First-principles data

When CsHf2Te4 (P2/m) is calculated with r2SCAN+rVV10, the E_f is -1.07 eV/atom. We ran r2SCAN meta-GGA on CsRh10Al8Te2 (#38) and found that its calculated VBM–CBM gap is 0.00 eV.